Computed values

optB88-vdW//rev-vdW-DF2 run on MoO2Br2 on the (321) surface of molybdenum precovered with 16.2 boron atoms per nm², surface cell area 1.11 nm² (remark: the same calculation in rev-vdW-DF2 missed its lab check on clean surfaces; it may split as it lands; an adsorbed state may be short-lived; the search may have missed a lower arrangement of the layer) finished: shift in adsorption energy vs. the clean surface (positive if weaker) = 2.87 eV
r2SCAN+rVV10 run on Rh(111) with no preadsorbed species, band of the in-plane vibration of H bonded to three Rh (the higher in wavenumber of 2 such; one mode per cell) at the reacting site before the step Br* + H* → HBr (earlier: HBr dissociates at a bond to H), cell area 1.0 nm² (remark: such values missed their lab check in r2SCAN+rVV10) finished: band position (harmonic approximation) = 801 cm⁻¹, harmonic frequency with H replaced by D = 567 cm⁻¹
DFT (LDA) run on HfO2:Lu (Pca2₁, 6.25% cation-site substitution, 1.56% of O sites vacant for charge balance), in-plane lattice fixed to the polar phase's (001) plane at 0% biaxial strain, most stable orientation of this phase, one Hf30Lu2O63 special quasirandom structure (remark: not checked against measurements) finished: energy relative to the polar orthorhombic Pca2_1 film = 0.0 meV per formula unit
r2SCAN+rVV10 run on bare monoclinic ZrO2(-111), band of the C-H stretch of CH3 bonded to N (the higher in wavenumber of 2 such; one mode per cell) at the reacting site after the step SiMe3(NMe2) → SiMe3* + NMe2*, 1.3 nm² cell (remark: not checked against measurements; the product may have lower forms) finished: infrared band strength per cell for out-of-plane polarisation = 21 km/mol
harmonic transition-state theory on r2SCAN+rVV10//rev-vdW-DF2 run on the reaction Hf(HN(CH3)2)Cp(NH)* → HfCp(NH)* + HN(CH3)2* on Hf/N-terminated HfN(100) (remark: the same calculation in rev-vdW-DF2 missed its lab check on barriers) finished: decadic logarithm of the forward rate coefficient in s⁻¹ at 200 °C = 11.8, decadic logarithm of the forward rate coefficient in s⁻¹ at 300 °C = 12.0, decadic logarithm of the forward rate coefficient in s⁻¹ at 400 °C = 12.1, log10 of the site-normalized backward rate constant in s⁻¹ at unit coverages, 300 °C = 4.3
rev-vdW-DF2 on r2SCAN+rVV10 geometries run on a-Ga2O3, reaction Ga-O + HF → Ga-F + H-O of one molecule with one Ga-O bond, one site chosen for a low-lying TS, d(Ga–O) = 1.79 Å, ∠Ga–O–Ga = 103°, 4 O on the attacked Ga, 2 Ga on the leaving O (remark: the same calculation in r2SCAN+rVV10 missed its lab check on reaction energies; a learned potential made the glass; other bonds change too; the search is unsure in glasses with a metal; the molecule falls apart with next to no barrier; the attacked bond doesn't fully break) finished: reaction energy relative to the gas-phase molecule and the pristine glass (negative = exothermic) = -1.29 eV
HISS run on interstitial O atom in the vicinity of the a-HfO2/a-InGa3Zn2O8 interface, 5.9 Å into the amorphous InGa3Zn2O8 from interface 1, bonded to 1 Ga + 1 O + 1 Zn at charge 0, bonded to 3 Ga at charge -2 (remark: one site in one model; shallow levels aren't counted; includes a wider rearrangement of the stack; its depth differs with its charge) finished: stable charge state at the VBM of amorphous InGa3Zn2O8 = 0.00 e, thermodynamically stable charge state for EF at the a-InGa3Zn2O8 CBM = -2 e
HSE06 ΔSCF run on amorphous HfO2 on amorphous Al2O3, Hf atom (bonded to 8 O at 2.06 to 2.54 Å; 2.7 Å from the defect's centre; 3.0 Å into the amorphous HfO2 from the interface) at interstitial H (charge +1; 1.9 Å into the amorphous HfO2 from the interface) in a stack (remark: atoms' shifts narrowly missed their lab check; one small model of the interface; includes a wider rearrangement of the stack; the frozen core made Hf's shifts 21% too large in test molecules) finished: ΔBE (Hf 4f, same atom, with defect minus without) = 0.46 eV
RPBE ΔSCF on r2SCAN+rVV10 geometries run on bare TiN(100) surface, Cl atom (in BCl2; bonded to B, and to Ti of the surface; one of 2 alike) of the adsorbed product of the step BCl3 → BCl2* + Cl*, surface coverage 0.86 nm⁻² (remark: not checked against measurements; the product may have lower forms) finished: Cl 2p3/2 binding energy shift relative to Cl bonded to B in gas-phase BCl3 (work function of the adsorbate-free surface added) = -4.46 eV
harmonic transition-state theory on RPBE//rev-vdW-DF2 run on Langmuir–Hinshelwood step N2H4* + F* → NH2NH* + HF* on the (211) surface of Ir precovered with 12.8 F per nm², surface cell area 1.09 nm² (remark: the layer rearranges into a higher form than its reference, and a lower one may exist; an adsorbed state may be short-lived) finished: log10 of the site-normalized backward rate constant in s⁻¹ at unit coverages, 300 °C = 4.1
HSE06 ΔSCF on r2SCAN+rVV10 geometries run on low-cristobalite SiO2 (101) facet terminated by single silanols at 4.9/nm², surface O atom (bonded to Si, and to Cu of the adsorbate; 0.4 Å below the adsorbate-free surface's top heavy atom) beside the adsorbed product of the step O-Cu(hfac)* + HCOOH → O-Cu(O2CH)* + Hhfac (earlier: Cu(hfac)2 binds at O-H and loses hfac as Hhfac), surface coverage 0.61 nm⁻² (remark: its lab check passed, but had no case like this; the product may have lower forms) finished: BE(O 1s) relative to E_vac of the surface prior to adsorption (single-line experimental calibration) = 536.25 eV, oxygen 1s core-electron binding energy shift (ΔCEBE) from the same level in the substrate = -1.70 eV
r2SCAN with HSE06 band edges run on zircon (ZrSiO4), Ru substitutional on Zr, at the chemical-potential limit giving the lowest formation energy, Δμ(Ru) = -1.39 eV, Δμ(Zr) = -9.29 eV (elemental references) (remark: an unsure finite-size correction; not checked against measurements) finished: E_f(q = -4, EF = E_VBM) = 22.39 eV
B2GP-PLYP-D3(BJ)//ωB97X-D3(BJ) run on gas-phase dissociation Sc(OH)(OEt)2 → Sc(OH)(OEt) + OEt (remark: not checked against measurements; a structure keeps a stray imaginary mode) finished: bond dissociation energy at 0 K = 4.94 eV
r2SCAN on r2SCAN+rVV10 geometries run on amino-functionalized (001) facet of monoclinic-phase HfO2, carrying 3.8 NH2 bridges and 3.8 OH bridges per nm², reacted HCl (split into Cl (on Hf) and H (on O)), surface coverage 0.95 nm⁻² (remark: the surface is metastable, as it has a lower form; other products may be lower) finished: E_vac(with adsorbate) − E_vac(without adsorbate) = 0.53 eV
rev-vdW-DF2 run on Ru(PF3)5* → Ru(PF3)4* + PF3* on Ru(0001) precovered with 5.0 O atoms/nm², surface cell area 1.59 nm² (remark: this method missed its lab check on clean surfaces' barriers; the barrier may be too high, as the path starts above the reactants' lowest state; further bonds break past the saddle) finished: ETS − EIS, with the adsorbed reactant as initial state = 1.58 eV, apparent activation energy relative to the gas-phase reactant = 0.92 eV
PBEsol (partly with r2SCAN force constants) + T-matrix and Boltzmann transport run on zinc-blende AlAs in F-43m, Ta on Al's site, charge +2, no free-carrier scattering (remark: the same calculation in r2SCAN missed its lab check on dopants that give free carriers; the defect's scattering is probably a little low; from a small supercell, whose images affect the defect strongly) finished: defect density threshold for 10% suppression of κph at room temperature = 1.6e+18 cm⁻³, defect density threshold for 50% suppression of κph at room temperature = 2.8e+19 cm⁻³
HSE06 on r2SCAN geometries run on amorphous In-Ga-Zn-O (In:Ga:Zn = 2:3:1), O atom (neighbours Ga at 1.95 Å (which has 5 O), In at 2.17 Å (4 O), In at 2.26 Å (5 O), In at 2.34 Å (6 O); 2.74 Å from the defect) at an O vacancy holding one H (charge 0; as H on metal; the missing O was bonded to 2 In and 2 Ga; nearest metals Ga at 2.0 Å, In at 2.1 Å, Ga at 2.2 Å, In at 2.2 Å and Zn at 3.4 Å) (remark: a learned potential made the glass; it may ionize in a larger cell; this form is never the stable one in HSE06) finished: local s spin magnetization inside the PAW sphere = 0.008 electrons, α minus β p-electron population in the atom's PAW sphere = 0.056 electrons
PBEsol ΔSCF on r2SCAN+rVV10 geometries run on clean α-Al2O3(0001) slab, Br atom (bonded to Ti, and to Al of the surface; Br-Ti 2.63 Å, Br-surface Al 2.41 Å) of intact adsorbed TiBr4, surface coverage 0.73 nm⁻² (remark: its lab check passed, but had no case like this; partly dissociated, with a bond stretched by over 18%) finished: BE(Br 3d5/2) relative to E_vac of the surface prior to adsorption (single-line experimental calibration) = 74.92 eV
DFT (r2SCAN) run on Zn at the Σ13 (431) symmetric tilt grain boundary about [-111] in fcc Cu, 1 solute atom per 0.98 nm² (remark: not checked against measurements) finished: ΔE_seg,FS from substitutional bulk Cu, solute in as-cleaved position, negative if bound = -0.25 eV
HSE06+rVV10 on r2SCAN+rVV10 geometries run on Ta single atom on free-standing 1L 1H-MoS2 with an opposite-face S divacancy at minimum separation, at 2% biaxial tensile strain (remark: not checked against measurements; leaving the opening costs more) finished: out-of-plane migration barrier through the layer from the landing site = 2.35 eV
DFT (r2SCAN) run on anion-substituted t-phase ZrO2 (P42/nmc) with 1.56% N and 1.56% H on anion sites, Zr32O62NH supercell, zero stress (remark: not checked against measurements) finished: calculated band gap (counting any defect levels) = 4.1 eV
hybrid DFT (HSE06) run on S added to a Si dangling bond backed by two C and one N, near the interface between nitrided SiO2 and the (11-20) face of 4H-SiC, 0.7 Å into the 4H-SiC from interface 2 (remark: one site in one model; one charge is only metastable; a lower structure may be missing; this method missed its lab check) finished: +1/0 CTL referenced to the 4H-SiC VBM = -0.24 eV
DFT (r2SCAN) run on amorphous In-Ga-Zn-O (In:Ga:Zn = 2:1:3), In atom (bonded to 5 O; 3.70 Å from the defect) at interstitial H (charge -1; as H on metal; nearest metals Zn at 1.7 Å, Zn at 1.8 Å, Zn at 1.9 Å, Ga at 3.5 Å and In at 3.5 Å) (remark: not checked against measurements; a learned potential made the glass; usually not the lowest form at this charge; includes a lasting rearrangement of the glass; without the cell's charged background, about 0.2 eV higher per unit of positive charge; with the core hole its sign may differ) finished: initial-state In 1s core-level binding energy shift relative to the In average in the defect-free film = -0.12 eV, initial-state contribution to the In 1s binding energy shift, referenced to the same atom with no defect present = 0.12 eV
HISS run on near-interface N_O defect in a-Al2O3/In2O3(001) (bixbyite), in bixbyite In2O3, 7.2 Å from interface 1 (remark: one site in one model; shallow levels aren't counted; the defect moves or rebonds away from this site; a more oxidized form may be more stable) finished: most stable charge state for EF at the bixbyite In2O3 VBM = 5 e
HSE06 on r2SCAN geometries run on a-In-Zn-O (cation ratio In:Zn = 1:2), O atom (bonded to 1 In and 3 Zn; to 1 In and 2 Zn without the defect; 2.28 Å from the defect) at interstitial H (charge -1; as H on metal; nearest metals Zn at 1.6 Å, In at 1.9 Å, Zn at 2.1 Å, Zn at 2.6 Å and Zn at 3.2 Å) (remark: such values missed their lab check; a learned potential made the glass; usually not the lowest form at this charge) finished: electric quadrupole coupling constant C_Q of the O-17 nucleus = 3.93 MHz
DFT (r2SCAN) run on wurtzite AlN in P63mc, B on Al's site next to S on N's site, charge +1 (remark: such values missed their lab check) finished: initial-state N 1s ΔBE referenced to the defect-free host (1 atom, distance to defect center 2.1 Å, algebraic minimum over 2 nonequivalent sites at that distance) = 0.94 eV, initial-state N 1s core-level binding energy shift relative to the pristine crystal, averaged over 2 atoms at 2.1 Å from the defect center (higher value of 2 inequivalent site types at that distance) = 1.02 eV, initial-state ΔBE(N 1s) vs. defect-free crystal (single atom at r = 3.0 Å from defect center) = 0.31 eV
r2SCAN ΔSCF on r2SCAN+rVV10 geometries run on (OH + H)/Ge(100)-(2×1) (one pair per dimer, all OH on one side of the row), Ti atom (in C9H21O3Ti; bonded to 3 O, and to O of the surface) of the adsorbed product of the step O-H* + Ti(OiPr)4 → O-Ti(OiPr)3* + iPrOH, surface coverage 0.78 nm⁻² (remark: not checked against measurements; the product may have lower forms; less sure, as electrons probably drifted into a level that the hole pulls down; less sure for a transition metal in a compound) finished: core-level Ti 2p3/2 binding-energy shift (relative to Ti bonded to 4 O in gaseous Ti(OiPr)4) = -0.80 eV, final-state (screening) part of the Ti 2p3/2 shift (relative to Ti bonded to 4 O in gaseous Ti(OiPr)4) = -1.45 eV
HSE06 on r2SCAN geometries run on an extra Ir atom in amorphous Ga2O3, charge -1, Fermi level at mid-gap, mean over cells' lowest sites (remark: not checked against measurements; a learned potential made the glass; charge or spin leaves the guest in some cells; an electronic state is unsure) finished: solution energy relative to an isolated Ir atom = -1.75 eV
r2SCAN+rVV10 run on clean Au(100) surface after uptake of 3.0 H atoms/nm², reaction 1/2 H2(g) → H(surface), 1.34 nm² surface cell (remark: this method missed its lab check) finished: integral reaction energy at this coverage, averaged from zero coverage = -0.02 eV, mean reaction energy between 0.7 nm⁻² and this coverage = -0.03 eV
DFT (r2SCAN) run on a-In-Zn-O (cation ratio In:Zn = 2:1), In atom (bonded to 5 O; 3.92 Å from the defect) at an O vacancy (charge +2; the missing O was bonded to 3 In; nearest metals In at 2.0 Å, In at 2.0 Å, In at 2.2 Å, In at 3.4 Å and In at 3.4 Å) (remark: not checked against measurements; a learned potential made the glass; without the cell's charged background, about 0.2 eV higher per unit of positive charge; with the core hole its sign may differ) finished: initial-state In 1s core-level binding energy shift relative to the In average in the defect-free film = 0.16 eV, initial-state contribution to the In 1s binding energy shift, referenced to the same atom with no defect present = -0.11 eV
DD-RSH-CAM run on Al7BN8 in Cm, interstitial Cl, an ordered alloy (remark: a lower state may be missing; the carriers may be the host's own; a charge may not be stable; a further charge may be stable; this method missed its lab check) finished: lowest stable defect charge state = -3 e
rev-vdW-DF2 run on bare Ni(111), ordered monolayer of the phosphonic acid C8H19O3P (R-PO(OH)2 → RPO3H* + ½ H2, R = octyl), 4.81 molecules per nm², 1 per cell (remark: this kind of calculation missed its lab check; such changes were mostly too negative) finished: overlayer-induced change in work function ΔW = -1.26 eV